DFT results

Within r2SCAN meta-GGA, WTi2SiC4 in Pm is found to have an average nearest-neighbor distance around W (CN = 4) of 2.026 Å.